crystal  space group  case  method  specific surface energy [J m-2]
Ni24Ir5 (100)  #217  -  r2SCAN  2.2
Zr2AgH3 (001)  #129  -  r2SCAN  1.3
BaPrAlTiO6  P4mm  (110) surface  r2SCAN  1.3
MgMnO3  R3c  (11-20) surface  r2SCAN  1.6
Zr4CuAl7 (012)  #10  -  r2SCAN  1.9
silicon disulfide (110)  #224  -  r2SCAN  0.0
Sc3IrO (130)  #63  -  r2SCAN  1.3
Ba4Nb2O9 (10-11)  #150  -  r2SCAN  0.7
Li2CuPSe4  I-4  (112) surface  r2SCAN  0.4
Fe3B2 (301)  #127  -  r2SCAN  2.8
Ti4S5  P63/mmc  (0001) surface  r2SCAN+rVV10  0.2
Ba24Ir(BO3)8P7  P-3m1  (01-11) surface  r2SCAN  0.7
Pr3NiTe (001)  #11  no spin  r2SCAN+rVV10  0.9
Y4Pd3 (111)  #220  -  r2SCAN  1.2
Ga2Sn2S5 (100)  #33  -  r2SCAN  0.3
Zn5Ga3Al2As5S5 (110)  #25  -  r2SCAN  0.9